At the SevenNet-l3i5 (machine-learned potential) level, monoclinic LiNa₂O₄Ta in Cm shows a VRH shear modulus G of 25.11 GPa, an E_Hill of 66.25 GPa, a highest phonon frequency at q = 0 for the cell used in the calculation of 716.8 1/cm, an isotropic Poisson ratio (VRH) of 0.319, a longitudinal acoustic velocity (polycrystalline average) of 4.245 km/s and a polycrystalline transverse sound velocity of 2.188 km/s.
According to MACE-MPA-0 (machine-learned potential), SrCa3Bi6 in C2 has a VRH shear modulus G of 13.93 GPa, an E_Hill of 36.90 GPa, a highest phonon frequency at q = 0 for the cell used in the calculation of 145.9 1/cm, a Ca₂Bi₃–Sr₂Bi₃ mixing energy (Immm endmembers as reference) of 1.029 meV atom⁻¹, an isotropic Poisson ratio (VRH) of 0.324 and a longitudinal acoustic velocity (polycrystalline average) of 2.760 km/s.
At the PET-OMat-S (machine-learned potential) level, CaNi2Al in R-3m shows a VRH shear modulus G of 30.47 GPa, an E_Hill of 78.63 GPa, a C11 of 151.3 GPa, a C12 of 63.55 GPa, a C13 of 25.17 GPa and a C33 of 78.02 GPa.
According to EAM (force field), Ti2CuAl in P4/mmm (remark: doubtful: it relaxed to a cell whose proportions differ from the given one's by over 8%) has a VRH shear modulus G of 36.81 GPa, an E_Hill of 98.65 GPa, a C11 of 135.1 GPa, a C12 of 90.24 GPa, a C13 of 90.25 GPa and a C33 of 117.1 GPa.